[HSE06 ΔSCF on r2SCAN+rVV10 geometries] amorphous Si3N4 surface bearing 4.3 F nm⁻² and 4.3 NH nm⁻², N atom (bonded to 2 C and Hf, and to Si of the surface) of intact adsorbed Hf(NMe2)4, θ = 0.86 nm⁻² (remark: not checked against measurements; one small patch, and a learned potential made the glass; the surface is metastable, as it has a lower form): N 1s binding energy shift relative to N bonded to 2 C and one Hf in gas-phase TDMAH = 0.89 eV
[HSE06 ΔSCF] Si3N4 on polar Al0.25Ga0.75N surfaces, N atom (bonded to 4 Si at 1.75 to 1.99 Å; 2.8 Å from the defect's centre; 4.2 Å into the amorphous Si3N4 from the interface at the N face (000-1) of Al0.25Ga0.75N) at interstitial H (charge +1; 4.7 Å into the amorphous Si3N4 from the interface at the N face (000-1) of Al0.25Ga0.75N) in a stack (remark: atoms' shifts narrowly missed their lab check; one small model of the interface): defect-induced shift in the N 1s binding energy of the same atom = 2.15 eV
[HSE06 ΔSCF on r2SCAN+rVV10 geometries] α-cristobalite SiO2 (101) with silanol number αOH = 4.9 nm⁻² (single silanols), N atom (in C6H16HfN2O; bonded to 2 C and Hf; N-C 1.45 Å, N-Hf 2.05 Å) of the adsorbed product of the step O-Hf(NEtMe)3* + O → O-HfO(NEtMe)2* + NEtMe (earlier: Hf(NEtMe)4 binds at O-H and loses NEtMe as HNEtMe), θ = 0.61 nm⁻² (remark: not checked against measurements; the product may have lower forms): N 1s binding energy shift vs. N bound to 2 C and Hf in gaseous TEMAH = 0.69 eV
[r2SCAN ΔSCF on r2SCAN+rVV10 geometries] pristine MgO (100) facet, N atom (bonded to 2 C and Si, and to Mg of the surface; one of 2 alike) of intact adsorbed SiH2(NEt2)2, θ = 0.57 nm⁻² (remark: not checked against measurements): ΔEB(N 1s) vs. N bonded to 2 C and Si in gas-phase SiH2(NEt2)2 = -0.85 eV, initial-state part of the N 1s shift (relative to N bonded to 2 C and Si in gaseous SiH2(NEt2)2) = 0.19 eV, final-state (screening) part of the N 1s shift (relative to N bonded to 2 C and Si in gaseous SiH2(NEt2)2) = -1.04 eV